* ordered GaAs0.5P0.5 [Cm]: DFT (PBEsol) unit-cell parameter a 6.769 Å, lattice parameter b 11.72 Å, c-axis length 6.441 Å, mass per unit volume 4.782 g/cm³, avg. NN distance r_NN 2.376 Å, lattice angle β of the conventional cell 90.00 degrees
* O4 Sn1 Ti1 [P2_1/c]: DFT (PBE) calculated energy band gap 1.95 eV
* In3P2Sb [P3m1], (11-20) surface, 6.6 Å film: DFT-LDA conduction band minimum below the vacuum level 4.70 eV
* defect chalcopyrite ZnGa2S4, aluminum-for-zinc substitution, 1-in-5 replacement: PBEsol+D3 (remark: doubtful: it includes the strain energy of another functional's geometry) substitution energy 0.99 eV
* Pb3 Se2 Te1(001) surface [Immm], 19.8 Å thin film: DFT-LDA (remark: doubtful: it includes the strain energy of another functional's geometry) E_surf 0.52 J m⁻²
* ordered WSe0.25Te1.75 [Pm], molybdenum-for-tungsten substitution (site 1 of 4), 1-in-8 replacement: revPBE (remark: doubtful: it includes the strain energy of another functional's geometry) substitution energy -0.57 eV
* Ag2 P2 S3 Te3 [Cm]: DFT (PBE) formation energy per atom 0.00 eV per atom
* beta-Si3N4(0001) surface, 7.3 Å thin film: PBEsol+D3 ionization energy 5.73 eV
* CsTlClBr [P4mm], (110) surface, 3.4 Å film: PET-OMAD-S (machine-learned potential) E_surf 0.11 J m⁻²
* NiSi, (001) film, about 8 Å thick, with Al for the outermost Si: DFT (PBE) (remark: doubtful) density of states within about 0.2 eV of the Fermi energy 0.379 states/eV per atom
* BaAgAs [P63/mmc], (11-20) surface, 4.6 Å film: DFT (PBEsol) E_surf 0.75 J m⁻²
* S2 Se2 Sn1 V1 [C2/m], atomically thin sheet, 1 layer thick: PBE+D3(BJ) avg. NN distance r_NN 2.469 Å, geometric thickness (center to center of the outermost atoms) 3.296 Å, unit-cell parameter a 3.414 Å, lattice parameter b 6.438 Å